First-principles data

formation of SiH3SiH2* and SiH3* from Si3H8* on (021)-oriented C49-TiSi2 with silicon termination (axis convention a < c < b)
functional: r²SCAN+rVV10//rev-vdW-DF2
remark: the same calculation in rev-vdW-DF2 missed its lab check; an adsorbate has partly split; further bonds break past the saddle
energy barrier for the surface reaction from the adsorbed initial state: 0.20 eV

H-terminated Si(001)-(2×1) under −3.0% in-plane strain, neutral As atom on Si's site, 2.22 nm² slab cell
functional: r²SCAN+rVV10
mean distance from arsenic in the sixth atomic layer to its bonded host neighbours: 2.39 Å
mean length of the As atom's bonds to the host (in the ninth atomic layer): 2.39 Å
mean length of the As atom's bonds to the host (in the top atomic layer, without that site's H): 2.40 Å

gaseous NiH(acac)⁺, doublet, cation of: (acetylacetonato)hydridonickel
functional: r²SCAN-D4//ωB97X-D3(BJ)
electronic energy difference E(quartet) − E(doublet): 0.61 eV

surface decomposition of SiCl4* to SiCl3* + Cl* on the Si termination of NbSi2(10-12)
functional: harmonic transition-state theory on RPBE//rev-vdW-DF2
remark: the reactant is unbound in this method, so this means little
log10 of the rate constant of the forward reaction in s⁻¹ at 200 °C: 4.3
log10 of the rate constant of the forward reaction in s⁻¹ at 300 °C: 5.7
log10 of the rate constant of the forward reaction in s⁻¹ at 400 °C: 6.6

wurtzite AlN [P63mc, no. 186], interstitial nitrogen, charge 0, spin 1/2, about Cs symmetry, nucleus: Al with 4 N at 1.84 to 1.87 Å, 1.84 Å from the atom with the most spin
functional: DD-PBE0 on HSE06 geometries
²⁷Al CQ: 5.51 MHz
atomic spin population (Voronoi partitioning): 0.009 electrons

surface decomposition of Al(CH3)I* to Al(CH3)* + I* on the Al termination of Al3Ti(110)
functional: r²SCAN+rVV10//rev-vdW-DF2
remark: this method puts whole depositions too far uphill
reaction energy E_rxn, non-interacting separate adsorbates: 0.10 eV

a-Ta2O5 (4.7 OH/nm²), reaction O-H* + Mo(NtBu)2(NMe2)2 → O-Mo(NtBu)(NHtBu)(NMe2)2* (Mo(NtBu)2(NMe2)2 = bis(tert-butylimido)bis(dimethylamido)molybdenum), A = 1.27 nm², P = 10 Pa
functional: transition-state theory on HSE06-D3(BJ)//r²SCAN+rVV10
remark: r2SCAN+rVV10 missed its lab check on sticking probabilities; a lower, reacted state exists; crowded by its periodic images; one patch of a glass that a learned potential made; the product can fall back, so it assumes a further step that takes 1 s; the slab has a lower form; with estimated vibrations
log10 of the net turnover frequency in s⁻¹ at 150 °C, neglecting competing reactions: -0.7
log10 of the net turnover frequency in s⁻¹ at 250 °C, neglecting competing reactions: -0.6
log10 of the net turnover frequency in s⁻¹ at 350 °C, neglecting competing reactions: -2.7
log10 of the net turnover frequency in s⁻¹ at 450 °C, neglecting competing reactions: -4.8

Si(111) whose top-layer Si atoms each carry one H, etch step H(g) → H (on the site's own Si), with the surface's Si-Si (the named bond) parted, which frees SiH2(OH)2 (the first reaction of H• near the Si-Si back bond of (*Si)SiH(OH)2), lateral cell area of 1.15 nm²
functional: transition-state theory on rev-vdW-DF2//r²SCAN+rVV10
remark: r2SCAN+rVV10 missed its lab check on barriers; another bond may react more easily; semilocal DFT tends to lower or remove radicals' barriers
log10 of the rate per empty site in s⁻¹ for gas-phase reactant at 1 Torr crossing the barrier at 25 °C: 4.5
log10 of the rate per empty site in s⁻¹ for gas-phase reactant at 1 Torr crossing the barrier at 250 °C: 4.6
log10 of the rate per empty site in s⁻¹ for gas-phase reactant at 1 Torr crossing the barrier at 600 °C: 4.7

gaseous AlH3(OH2), name: aquatrihydridoaluminium
functional: B2GP-PLYP-D3(BJ)//ωB97X-D3(BJ)
remark: not checked against measurements; the ion is at best metastable
negative-ion vertical detachment energy (ion made up of loosely held fragments): 1.39 eV

amorphous In-Ga-Zn oxide (In:Ga:Zn = 1:2:1), O atom (neighbours Ga at 1.90 Å (which has 4 O), Zn at 1.99 Å (4 O), In at 2.13 Å (6 O), In at 2.20 Å (6 O)), defect-free, quenched sample 4, 1 eV broadening, energy scale calibrated to ZnO's measured peak
functional: r²SCAN with half a core hole
remark: not checked against measurements; a learned potential made the glass
absolute height of the 1st of 2 peaks in the oxygen K-edge absorption spectrum: 1.18 Mb
O K-edge XANES peak height (absolute cross section, 2nd of 2 peaks): 1.05 Mb

amorphous InGaZnO_x (In/Ga/Zn molar ratio 3/2/1), In atom (bonded to 5 O; to 6 O without the defect; 2.23 Å from the defect) at an O vacancy (charge +2; the missing O was bonded to 2 In and 2 Ga; nearest metals In at 2.2 Å, Ga at 2.2 Å, Ga at 2.3 Å, In at 2.4 Å and In at 3.0 Å)
functional: LAK on r²SCAN geometries
remark: such values missed their lab check, which had only other elements; a learned potential made the glass; includes a lasting rearrangement of the glass
nuclear quadrupole interaction constant C_Q(¹¹⁵In): -261 MHz

bare W(110), reaction SiH3(NiPr2) → SiH2(NiPr2)* + H* (SiH3(NiPr2) = (diisopropylamino)silane), 1.13 nm² cell, gas at 10 Pa
functional: transition-state theory on rev-vdW-DF2//r²SCAN+rVV10
remark: this method missed its lab check on sticking probabilities; an upper limit; no saddle was found; other bonds change too
log10 of the net turnover frequency in s⁻¹ at 150 °C, neglecting competing reactions: 4.3
log10 of the net turnover frequency in s⁻¹ at 250 °C, neglecting competing reactions: 4.3
log10 of the net turnover frequency in s⁻¹ at 350 °C, neglecting competing reactions: 4.3
log10 of the net turnover frequency in s⁻¹ at 450 °C, neglecting competing reactions: 4.2

gaseous SeI2
functional: PBE0-D3(BJ)
molecular dipole moment: 0.10 D
orbital energy of the HOMO: -6.62 eV
theoretical E_gap (HOMO-LUMO): 3.31 eV
zero-point vibrational energy: 3.5 kJ mol⁻¹
entropy at 298 K and standard pressure: 331 J/(mol K)
harmonic wavenumber of the most intense infrared absorption: 254 cm-1

a-HfO2 (6.7 OH/nm²), reaction Hf(NMe2)4 → HfC8H24N4(H)* (in which the surface's O-H bond parts, with what it took from the surface in brackets; Hf(NMe2)4 = tetrakis(dimethylamido)hafnium) at a full inhibitor layer of (diethylamino)trimethylsilane (bound by SiMe3(NEt2) + H* → SiC3H9* + C4H11N; 2.5 per nm²), A = 1.19 nm², P = 10 Pa
functional: transition-state theory on rev-vdW-DF2//r²SCAN+rVV10
remark: not checked against measurements; a product has no bond to the surface, and might desorb; one patch of a glass that a learned potential made; the product can fall back, so it assumes a further step that takes 1 s; with estimated vibrations
log10 of the net turnover frequency in s⁻¹ at 150 °C, neglecting competing reactions: -15.8
log10 of the net turnover frequency in s⁻¹ at 250 °C, neglecting competing reactions: -16.8
log10 of the net turnover frequency in s⁻¹ at 350 °C, neglecting competing reactions: -17.4

4H-SiC [P63mc], La on C's site, 4H polytype, hexagonal (h) C site, charge -1, La relaxed off the site, no free-carrier scattering, 1e20 defects/cm³, averaged over directions
functional: HSE06 (partly with r²SCAN force constants) + T-matrix and Boltzmann transport
remark: the same calculation in r2SCAN missed its lab check on dopants that give free carriers; the defect's scattering is probably a little low; from a small supercell, whose images affect the defect strongly
lattice thermal conductivity (T = 300 K, boundary mean free path Λb = 20 nm): 21.2 W/mK
lattice thermal conductivity (T = 300 K, boundary mean free path Λb = 100 nm): 38.8 W/mK
lattice thermal conductivity (T = 300 K, boundary mean free path Λb = 1000 nm): 57.7 W/mK

gas-phase reaction HfEtCl3 → HfHCl3 + C2H4
functional: PBE0-D3(BJ)
imaginary frequency of the transition state (absolute value): 171 cm-1
C-H distance of the breaking bond at the TS: 1.856 Å
Hf-C distance of the breaking bond at the TS: 2.519 Å
Hf-H distance of the forming bond at the TS: 1.841 Å

amorphous Ga-Zn oxide (Ga:Zn = 2:1), Zn atom (bonded to 5 O; 3.61 Å from the defect) at interstitial H (charge +1; as a hydroxyl; nearest metals Ga at 2.2 Å, Ga at 2.3 Å, Ga at 2.6 Å, Ga at 2.8 Å and Ga at 3.4 Å)
functional: r2SCAN
remark: such values missed their lab check; a learned potential made the glass
⁶⁷Zn quadrupolar coupling constant C_Q: 24.0 MHz
electric-field-gradient (EFG) asymmetry η: 0.34

amorphous Si3N4 with 4.3 NH2 and 4.3 NH per nm², reaction N-H* + AlHMe2 → N-AlMe2* + H2 (AlHMe2 = hydridodimethylaluminium), 1.16 nm² cell
functional: r²SCAN+rVV10
remark: this method missed its lab check on barriers; a higher saddle may lie on the way; its edge-sharing tetrahedra may be unusually reactive; one patch of a glass that a learned potential made; the slab has a lower form
activation barrier relative to the adsorbed state: 0.72 eV
ΔE‡ relative to the separated reactants: -1.15 eV

amorphous InGaZnO4 of low density (4.75 g/cm³), O atom (neighbours Zn at 1.90 Å (which has 3 O), Zn at 1.96 Å (4 O), In at 2.06 Å (3 O); 4.19 Å from the defect) at an O vacancy holding one H (charge 0; as H on metal; the missing O was bonded to 2 In and 1 Zn; nearest metals Zn at 1.7 Å, In at 2.3 Å, In at 2.4 Å, Ga at 3.2 Å and Ga at 3.7 Å)
functional: HSE06 on r²SCAN geometries
remark: a learned potential made the glass; this form is never the stable one in HSE06
integrated s spin density within the atom's PAW sphere: 0.010 electrons
p-electron spin moment of the atom within its PAW sphere: 0.088 electrons

cubic AlRu [Pm-3m, no. 221], P trapped at a vacancy of Ru, P with 7 Ru and 4 Al neighbors, one Al leaving its site to form the antisite Al_Ru, incl. vacancy formation, μ_P from PH3 consumed and H2 released, μ_Ru from pure Ru
functional: r²SCAN+rVV10 on rescaled r²SCAN geometries
remark: not checked against measurements
E_sol (no ZPE): -0.41 eV
energy of dissolution (r2SCAN ZPVE included): -0.59 eV

amorphous InGaZnO_x (In/Ga/Zn molar ratio 1/4/1), O vacancy (charge +1; the missing O was bonded to 1 Ga and 2 Zn; nearest metals Ga at 1.8 Å, Zn at 2.0 Å, Zn at 2.3 Å, Ga at 3.2 Å and Ga at 3.5 Å)
functional: HSE06 on r²SCAN geometries
remark: not checked against measurements; a learned potential made the glass; this form is never the stable one in HSE06
standard deviation σ of the entire In, Ga and H hyperfine pattern in ESR: 79.6 mT
standard deviation of the full EPR spectrum due to In, Ga and H hyperfine splittings excluding the largest-contributing nucleus: 18.3 mT
spin PR (fraction of the ~170-atom supercell): 0.033

reaction 5/2 [Al(N(CH3)2)3]2(g) + TaCl5(g) → Ta(s) + 5 Al(N(CH3)2)2Cl(g) + 5 CH3NCH2(g) + 5/2 H2(g)
functional: optB88-vdW//rev-vdW-DF2
remark: this method missed its lab check, putting depositions too far uphill
reaction energy without zero-point or thermal corrections: 10.81 eV
Gibbs free energy of reaction at 200 °C and 1 bar partial pressure of each gas: 2.35 eV
Gibbs free energy of reaction at 300 °C and 1 bar partial pressure of each gas: 0.80 eV
Gibbs free energy of reaction at 400 °C and 1 bar partial pressure of each gas: -0.75 eV

Y-Nb co-doped m-ZrO2 (P21/c), 6.25 cat% Y and 6.25 cat% Nb, epitaxially strained to the (001) plane of the polar phase at 0% biaxial strain, in its own lowest-energy orientation, single Zr28Y2Nb2O64 SQS
functional: r²SCAN+rVV10
crystallographic density: 5.864 g/cm³
effective polar-mode frequency: 342 cm-1

the fcc Cu(001) / hcp Ru(10-10) junction, listed from the bottom up, matched at 11:6 surface cells, strained by up to 1.8%, each crystal's close-packed rows turned from the last one's by 18°
functional: r2SCAN
remark: this method missed its lab check; an idealized interface
Cu/Ru work of adhesion, Cu lower and Ru upper: 3.38 J m-2